Calculated properties

## CaAgSe2 [P1]
r²SCAN results
net moment: 0.00 μB/atom

## YMnTe₃ [P2₁/m, No. 11]
r2SCAN+rVV10 results
net moment: 0.00 μB/atom

## SiTe₃ [Pna2₁, No. 33]
r²SCAN results
net moment: 0.00 μB/atom

## ScIn₄N₅ [Cmc2₁, No. 36]
r²SCAN results
net moment: 0.00 μB/atom